LAK on r2SCAN geometries gives an O atom (bonded to 2 Ga and 1 Zn; 3.16 Å from the defect) at interstitial H (charge -1; as a hydroxyl; nearest metals Zn at 2.4 Å, Zn at 2.6 Å, In at 2.8 Å, In at 2.8 Å and In at 2.9 Å) in a-InGaZnO₄ (remark: such values missed their lab check; a learned potential made the glass; it may ionize in a larger cell; metals trap two of the electrons, and in HSE06 such forms are almost never as stable as charge +1; the sign means little, as η is near 1) a ¹⁷O NMR quadrupolar coupling parameter C_Q of -4.94 MHz.